Simulation summary

| Crystal | System | Theory | Remark | Result |
|---|---|---|---|---|
| subsurface H interstitial in Mo(110) | 1.8 H atoms/nm², most stable site up to 2.15 Å deep | r2SCAN+rVV10 on rescaled rev-vdW-DF2 geometries | the same calculation in rev-vdW-DF2 missed its lab check on pure metals | energy change per hydrogen atom absorbed from H2 gas (negative if energy is released) 0.69 eV; energy relative to the adsorbed state H* 1.50 eV |
| copper adatom on free-standing monolayer hexagonal BN | - | dielectric-dependent range-separated hybrid r2SCAN | - | favored charge state with the Fermi energy at the gap centre 0.00 e; most positive stable charge state 1 e; lowest stable charge state -1 e |